Simulation summary

LDA gives Pt3LiPd [P2/m] (remark: doubtful: it includes the strain energy of another functional's geometry) a mixing enthalpy with respect to R3̄m Pt₃Pd₂ and R3̄m Pt₃Li₂ of -65.05 meV per atom.